First-principles data

r2SCAN meta-GGA predicts that Sc2N (I41/amd) has an electron-phonon resistivity at 300 K of 96.9 micro-ohm cm.

r2SCAN meta-GGA predicts that ordered PdGe0.5Si0.5 (Pmc2_1, No. 26) has an electron-phonon resistivity at 300 K of 14.9 micro-ohm cm.

DFT (PBEsol) gives Ag5In (R32, No. 155) an electron-phonon resistivity at 300 K of 4.7 micro-ohm cm.

r2SCAN meta-GGA predicts that W3NbC4 (P-6m2, No. 187) has an electron-phonon resistivity at 300 K of 26.0 micro-ohm cm.

r2SCAN meta-GGA predicts that Cd4Pd2GaAl (P-6m2, No. 187) has an electron-phonon resistivity at 300 K of 8.7 micro-ohm cm.

r2SCAN meta-GGA predicts that SrGe2 (R-3m, No. 166) (remark: doubtful) has an electron-phonon resistivity at 300 K of 51.9 micro-ohm cm.

r2SCAN meta-GGA predicts that Hf2Nb2CN3 (Pmmm, No. 47) has an electron-phonon resistivity at 300 K of 32.4 micro-ohm cm.

DFT (PBEsol) predicts that Zr4AuGe (I422, No. 97) has an electron-phonon resistivity at 300 K of 96.8 micro-ohm cm.